[DFT-HSE06] L12 FeNi3 (space group #221) (remark: without LO-TO splitting): top zone-centre optical mode = 301 1/cm
[Stillinger-Weber (force field)] Cd3HgSTe3 (space group #156), -1.5% uniaxial strain along [11-20], other dimensions held (remark: without LO-TO splitting): top zone-centre optical mode = 340 1/cm